| formula | system | method | remark | ⁷⁵As isotropic hyperfine coupling constant a_iso [MHz] | b(⁷⁵As) (anisotropic hf term, A∥ = a + 2b) [MHz] |
|---|---|---|---|---|---|
| zinc-blende GaAs | Si incorporated on the Ga sublattice complexed with N incorporated on the As sublattice (SiGa–NAs), charge 0, spin 1/2, about Cs symmetry, nucleus: As with 1 Si at 2.45 Å and 3 Ga at 2.48 to 2.51 Å, 2.45 Å from the atom with the most spin, mean of 2 alike | r2SCAN on HSE06 geometries | this charge is never the stable one; probably depends on the cell's size; rough, as it's sensitive to the k-mesh; the isotropic part lacks core polarization; in a test radical the isotropic part was over 25% off the all-electron value | 124 | 5.43 |